DFT results

the gas-phase protonolysis Al(CH3CH(CH3)O)(CH3)2 + CH3CH2OH → Al(CH3CH(CH3)O)(CH3CH2O)(CH3) + CH4 was studied in r2SCAN-D4//ωB97X-D3(BJ) (remark: the same calculation in ωB97M-V missed its lab check on activation energies), where its activation enthalpy at 298 K relative to the separated reactants on the singlet surface equals -35.5 kJ/mol.